perovskite-type SrZrO3/BaZrO3 superlattice with (111) interfaces, 2 and 2 cation planes in turn, stress-free, space group P-1 by r²SCAN+rVV10 (remark: not checked against measurements) => avg. bond distance for Sr 2.763 angstrom, minimum Sr bond distance d_min 2.555 angstrom, ECoN(Sr) 8.8, maximum Sr displacement from the ideal position 0.04 angstrom, avg. bond distance for Ba 2.902 angstrom, minimum Ba bond distance d_min 2.696 angstrom